{"compound": "Ba4P2O", "space_group": "I4/mmm", "system": "(112) surface, ending in half a plane of Ba over Ba, from the bulk band edges", "method": "r²SCAN+rVV10", "electron affinity χ [eV]": 1.40}
{"compound": "Mg3VO4", "space_group": "Cmmm", "system": "(241) surface, ending in Mg3VO4 over Mg3VO4, from the bulk band edges", "method": "HSE", "electron affinity χ [eV]": 1.07}
{"compound": "Fe2Se3S", "space_group": "Pm", "system": "(100) surface, ending in S over Fe, from the bulk band edges", "method": "r²SCAN", "electron affinity χ [eV]": 4.74}
{"compound": "orthorhombic CaLaAl3O7 (100) surface", "space_group": "Cmm2, No. 35", "system": "a half layer of O termination above La2Al2O4, from the bulk band edges", "method": "r²SCAN", "electron affinity χ [eV]": 1.46}